Computed values

[DFT-PBEsol] Ti6SiC2N2 (space group C2/m, no. 12) (remark: doubtful: the cell and its end members may not have kept one structure): excess enthalpy over a mechanical mixture of C2/m Ti6C3N2 and C2/m Ti6Si3N2 = 176.9 meV/atom
[DFT-PBEsol] Ti6Si2CN2 (space group C2, no. 5) (remark: doubtful: the cell and its end members may not have kept one structure): excess enthalpy over a mechanical mixture of C2/m Ti6C3N2 and C2/m Ti6Si3N2 = 241.0 meV/atom